First-principles data

r²SCAN molecular dynamics run on clean Si(100)-p(2×2) asymmetric-dimer surface after addition of 13.5 F/nm², one impact of a neutral 5 eV Cl atom, incident along the normal, aimed at a point 0.1 Å from the highest Si atom, on a line that passes 1.30 Å from F 0.8 Å above the top and 1.50 Å from F 0.6 Å above the top, slab at 0 K, depths below the host's highest atom, negative above it (remark: one trajectory, not a mean) finished: increase in potential energy at t = 1.3 fs = -0.18 eV, increase in potential energy at t = 13.2 fs = -0.15 eV, increase in potential energy at t = 25.1 fs = 0.41 eV, increase in potential energy at t = 42.4 fs = 1.44 eV, increase in potential energy at t = 44.7 fs = 1.49 eV, increase in potential energy at t = 74.3 fs = 2.63 eV
r²SCAN molecular dynamics run on bare W(110) slab, one impact of a neutral 50 eV Ar atom, incident at 30° from the normal, on a line that passes 1.73 Å from W at the top and 0.96 Å from W at the top, slab at 0 K, depths below the host's highest atom, negative above it (remark: one trajectory, not a mean) finished: increase in potential energy at t = 0.8 fs = -0.03 eV, increase in potential energy at t = 5 fs = -0.02 eV, increase in potential energy at t = 9.2 fs = 0.10 eV, increase in potential energy at t = 13.4 fs = 0.62 eV, increase in potential energy at t = 17.6 fs = 1.91 eV, increase in potential energy at t = 21.9 fs = 5.83 eV
r²SCAN molecular dynamics run on fluorinated monoclinic HfO2(-111) with 18.3 F per nm², after 2.3 exchanges per nm² of O for 2 F, one impact of a neutral 25 eV Ar atom, incident along the normal, on a line that passes 1.32 Å from F 1.0 Å above the top and 0.56 Å from Hf 0.5 Å below the top, slab at 0 K, depths below the host's highest atom, negative above it (remark: the total energy wasn't well conserved; one trajectory, not a mean) finished: increase in potential energy at t = 38.1 fs = 8.07 eV, increase in potential energy at t = 47.1 fs = 5.69 eV, increase in potential energy at t = 56 fs = 7.12 eV, increase in potential energy at t = 64.8 fs = 7.94 eV, increase in potential energy at t = 73.6 fs = 8.07 eV, increase in potential energy at t = 114.3 fs = 8.02 eV
r²SCAN molecular dynamics run on one-layer MoS2 bearing 8.6 added H atoms per nm², recoil ejection of H2S from the surface, kick along the outward normal to the group H2S as a whole, which has 1 S-Mo bond to the surface and whose S lies 0.66 Å below the highest atom, 1.40 nm² cell at 0 K, one trajectory after a recoil of 0.1942 eV finished: increase in potential energy at t = 57.99 fs = 0.08 eV, increase in potential energy at t = 130.59 fs = -0.09 eV, increase in potential energy at t = 185.59 fs = -0.26 eV, increase in potential energy at t = 225.19 fs = -0.39 eV, increase in potential energy at t = 260.39 fs = -0.40 eV, increase in potential energy at t = 297.79 fs = -0.37 eV
r²SCAN molecular dynamics run on rearranged amorphous Si3N4 with F and NH, one impact of a neutral 35 eV Ar atom, incident along the normal, aimed at a point 0.1 Å from the highest Si atom, on a line that passes 0.69 Å from F 0.6 Å above the top and 0.10 Å from Si 0.8 Å below the top, slab at 0 K, depths below the host's highest atom, negative above it (remark: the total energy wasn't well conserved; one trajectory, not a mean; a learned potential made the glass) finished: increase in potential energy at t = 186.4 fs = 17.12 eV, increase in potential energy at t = 510.2 fs = 8.08 eV
r²SCAN molecular dynamics run on bare TiN(100) modified by 2:1 O-for-N replacement (8.4/nm²), recoil ejection of O from the surface, kick along the outward normal to the O atom, which has 3 O-Ti bonds to the surface and lies 0.21 Å below the highest atom, 0.71 nm² cell at 0 K, one trajectory after a recoil of 11.51 eV finished: increase in potential energy at t = 48.95 fs = 9.20 eV, increase in potential energy at t = 63.02 fs = 9.28 eV
r²SCAN molecular dynamics run on clean NiAl(110) surface, recoil ejection of Ni from the surface, kick along the outward normal to the Ni atom, which has 4 Ni-Ni and 6 Ni-Al bonds to the surface and lies 0.17 Å below the highest atom, 0.92 nm² cell at 0 K, one trajectory after a recoil of 6.227 eV finished: increase in potential energy at t = 13.19 fs = 0.71 eV, increase in potential energy at t = 24.08 fs = 1.44 eV, increase in potential energy at t = 38.38 fs = 2.28 eV, increase in potential energy at t = 51.74 fs = 3.19 eV, increase in potential energy at t = 71.09 fs = 4.38 eV, increase in potential energy at t = 94.34 fs = 5.18 eV
r²SCAN molecular dynamics run on initially clean Al(100) with 12.6 Cl atoms added per nm², recoil ejection of AlCl from the surface, kick along the outward normal to the group fragment of 1 Al and 1 Cl as a whole with ligands that it shared with its neighbours, which has 4 Al-Al and 1 Cl-Al bonds to the surface and whose Al lies 3.74 Å below the highest atom, 1.27 nm² cell at 0 K, one trajectory after a recoil of 5.922 eV finished: increase in potential energy at t = 113.7 fs = 2.78 eV, increase in potential energy at t = 135.8 fs = 3.00 eV, increase in potential energy at t = 161.96 fs = 3.20 eV, increase in potential energy at t = 200.39 fs = 4.05 eV, increase in potential energy at t = 247.09 fs = 4.04 eV
r²SCAN molecular dynamics run on clean Ge(100)-p(2×2) buckled-dimer surface after addition of 6.3 HCl per nm², recoil ejection of GeHCl2 from the surface, kick along the outward normal to the group GeHCl2 as a whole, which has 1 Ge-Ge bond to the surface and whose Ge lies 1.80 Å below the highest atom, 1.28 nm² cell at 0 K, one trajectory after a recoil of 3.146 eV finished: increase in potential energy at t = 27.19 fs = 0.46 eV, increase in potential energy at t = 55.79 fs = 1.03 eV, increase in potential energy at t = 90.99 fs = 1.62 eV, increase in potential energy at t = 139.39 fs = 2.27 eV, increase in potential energy at t = 229.59 fs = 2.72 eV
r²SCAN molecular dynamics run on initially bare Cu(111) after adding 9.1 Cl per nm², one impact of a neutral 15 eV Ar atom, incident along the normal, aimed at a point 0.1 Å from the highest atom, which is Cl, on a line that passes 0.11 Å from Cl 1.6 Å above the top and 1.10 Å from Cu 0.4 Å below the top, slab at 0 K, depths below the host's highest atom, negative above it (remark: one trajectory, not a mean) finished: increase in potential energy at t = 92 fs = 7.72 eV, increase in potential energy at t = 118.8 fs = 8.67 eV, increase in potential energy at t = 159 fs = 8.89 eV, increase in potential energy at t = 520.7 fs = 3.52 eV
r²SCAN molecular dynamics run on rearranged form of amorphous Al2O3 with OH, recoil ejection of H2O from the surface, kick along the outward normal to the group H2O as a whole, which has 1 O-Al bond to the surface and whose O lies 1.98 Å below the highest atom, 1.11 nm² cell at 0 K, one trajectory after a recoil of 1.923 eV (remark: may be off, as the trajectory didn't conserve energy well; a learned potential made the glass) finished: increase in potential energy at t = 206.8 fs = 1.48 eV
r²SCAN molecular dynamics run on bare Mo(110), one impact of a neutral 25 eV Ne atom, incident along the normal, aimed at a point 0.1 Å from the highest Mo atom, on a line that passes 0.10 Å from Mo at the top and 1.47 Å from Mo 2.1 Å below the top, slab at 0 K, depths below the host's highest atom, negative above it (remark: one trajectory, not a mean) finished: increase in potential energy at t = 28.7 fs = 1.89 eV, increase in potential energy at t = 34.7 fs = 4.02 eV, increase in potential energy at t = 40.8 fs = 6.35 eV, increase in potential energy at t = 81.3 fs = 9.18 eV, increase in potential energy at t = 290.6 fs = 5.86 eV
r²SCAN molecular dynamics run on unterminated amorphous InGaZnO4, one impact of a neutral 15 eV Ar atom, incident along the normal, on a line that passes 0.86 Å from O 2.0 Å below the top and 1.02 Å from Zn 2.0 Å below the top, slab at 0 K, depths below the host's highest atom, negative above it (remark: the total energy wasn't well conserved; one trajectory, not a mean; a learned potential made the glass) finished: increase in potential energy at t = 1.3 fs = -0.04 eV, increase in potential energy at t = 8.9 fs = -0.06 eV, increase in potential energy at t = 16.6 fs = 0.18 eV, increase in potential energy at t = 24.4 fs = 2.40 eV, increase in potential energy at t = 34.2 fs = 9.22 eV, increase in potential energy at t = 38.6 fs = 9.22 eV
r²SCAN molecular dynamics run on (0001) face of α-quartz SiO2, 9.7 geminal silanols per nm², modified by replacing OH with Cl (6.3 per nm²), recoil ejection of SiCl2 from the surface, kick along the outward normal to the group SiCl2 as a whole, which has 2 Si-O bonds to the surface and whose Si lies 3.86 Å below the highest atom, 1.44 nm² cell at 0 K, one trajectory after a recoil of 27.9 eV finished: increase in potential energy at t = 66.77 fs = 15.43 eV, increase in potential energy at t = 80.27 fs = 15.67 eV
r²SCAN molecular dynamics run on bare Ru(0001) slab, one impact of a neutral 25 eV O atom, incident along the normal, aimed at a point 0.1 Å from the highest Ru atom, on a line that passes 0.10 Å from Ru at the top and 1.48 Å from Ru 2.0 Å below the top, slab at 0 K, depths below the host's highest atom, negative above it (remark: the pseudopotentials make the closest collision's repulsion too high; one trajectory, not a mean) finished: increase in potential energy at t = 22.3 fs = 0.48 eV, increase in potential energy at t = 67.6 fs = 7.43 eV, increase in potential energy at t = 109.6 fs = 7.29 eV
r²SCAN molecular dynamics run on 4H-SiC(000-1) with each top-layer C atom saturated by one H, recoil ejection of Si from the surface, kick along the outward normal to the Si atom, which has 4 Si-C bonds to the surface and lies 1.70 Å below the highest atom, 0.98 nm² cell at 0 K, one trajectory after a recoil of 17.81 eV finished: increase in potential energy at t = 54.55 fs = 15.03 eV, increase in potential energy at t = 78.99 fs = 14.85 eV, increase in potential energy at t = 111.68 fs = 14.81 eV